- Y₄HfRh₅ (110) surface in No. 123, d_slab = 9.4 Å: PBEsol surface energy γ 1.45 J m⁻²